{"formula": "NaLi4NBr2", "sg": "R-3m", "case": "(11-20) surface, 9.5 Å film", "xc": "HSE06", "E_vac − E_VBM [eV]": 3.97}
{"formula": "(110)-oriented Ba₂EuReO₆ surface", "sg": "#225", "case": "8.9 Å thin film", "xc": "HSE06", "remark": "not the ground state", "E_vac − E_VBM [eV]": 3.58}